WC predicts that a thin (001)-oriented layer of Ge1 Nb1 Sc1 (~7 Å thick, indexed on the ordered crystal's axes, outermost Sc replaced by La) has an electronic DOS in a window of about ±0.2 eV centered on the Fermi energy of 0.932 states/eV per atom.